DFT results

| formula | symmetry | case | method | remark | result |
|---|---|---|---|---|---|
| ZrGe11N16 | Pm | - | r2SCANh | - | formation energy -0.27 eV/atom |
| Cu2BeSiTe4 | I-4 | - | HSE06 | - | calculated least direct gap 1.71 eV; calculated band gap with spin-orbit coupling 1.16 eV |
| CoZn3 | I4/mmm | no spin | r2SCAN | - | density 8.52 g/cm³; cohesive energy 2.25 eV/atom; states at Fermi level 0.49 per eV per atom |
| ScPtCu2 | I4/mmm | - | r2SCAN | - | bulk modulus 152 GPa |
| Bi3InO6 | R-3 | no spin | r2SCANh | - | volume 16.5 Å³/atom |
| GeMoO4 | #109 | - | r2SCAN+U | - | volume 10.4 Å³/atom |
| Rb16Hg7PdF32 | #123 | - | r2SCAN0 | the magnetic order is undecided | net magnetic moment 0.04 μB/atom |
| clinoenstatite (magnesium metasilicate) | - | S_i | r2SCAN, against HSE06's band edges | - | defect's donor level, below the conduction-band bottom 4.28 eV; defect's deepest level, from the nearer band edge 2.59 eV |
| CaV3O8 | #11 | - | r2SCAN+U | - | density 3.54 g/cm³; energy above competing phases 18 meV/atom |
| Ti3VC4 | #65 | Cl at infinite dilution | r2SCAN | - | heat of solution of Cl on C's site 0.43 eV; heat of solution of Cl on C's site at saturation 2.48 eV; change of volume by one atom of Cl on C's site 11.6 Å³ |
| Cu2MgZrSe4 | #121 | - | r2SCAN+rVV10 | - | net magnetic moment 0.00 μB/atom |
| Nb4SiC2(0001) surface | #194 | slab: large | BEEF-vdW, on RPBE's structures | - | adsorption energy of H by BEEF-vdW -1.00 eV |
| YZrRu2(211) surface | #123 | - | r2SCAN+rVV10 | - | work function 3.44 eV |
| BiGaO3(012) surface | #54 | - | r2SCAN+rVV10 | - | surface energy 0.85 J/m2 |
| Ta4ZnB(110) surface | #124 | - | r2SCAN | - | surface energy 2.87 J/m2 |
| TcFe4(012) surface | #69 | - | r2SCAN | - | surface energy 2.63 J/m2 |